r²SCAN run on amorphous oxide of In and Zn in the atomic ratio 1:1, O atom (neighbours Zn at 1.95 Å (which has 4 O), In at 2.09 Å (5 O), In at 2.16 Å (6 O), In at 2.23 Å (5 O); 2.56 Å from the defect) at an O vacancy holding one H (charge +1; as H on metal; the missing O was bonded to 3 In and 1 Zn; nearest metals Zn at 1.8 Å, In at 2.2 Å, In at 2.3 Å, In at 2.8 Å and In at 2.9 Å) (remark: such values missed their lab check; a learned potential made the glass) finished: quadrupole coupling C_Q of ¹⁷O = -1.77 MHz, field-gradient asymmetry η = 0.83
HSE06 on r2SCAN+rVV10 geometries run on 180° wall with an (100) wall plane in the polar o-phase (Pca2_1) of ZrO2, tetragonal distortion pattern preserved, polar layers aligned, strain perpendicular to the polar axis of -3% along a and 0% along b (remark: not checked against measurements) finished: wall energy = 160.6 mJ/m², barrier for the whole wall to move one step (with oxygen staying in its cation tetrahedron) = 48.2 mJ/m²
r²SCAN run on polar orthorhombic ZrO2 (space group Pca2_1) with 3.12% of the cations replaced by Ba and 3.12% by Mo, at zero stress, single quasirandom Zr30BaMoO64 supercell without domain walls, tensor axes: 1 long axis, 3 along P (P = 0 in fluorite) (remark: not checked against measurements) finished: piezoelectric constant e33 = -2.28 C/m², piezoelectric constant e31 = -3.61 C/m², piezoelectric constant e32 = -2.21 C/m², piezoelectric constant e15 = -0.48 C/m², piezoelectric constant e24 = 0.74 C/m²
RPBE//rev-vdW-DF2 run on the reaction CNH* → NH* + C* on Al/Cu-terminated θ-CuAl2(101) finished: activation barrier from the adsorbed reactant = 0.92 eV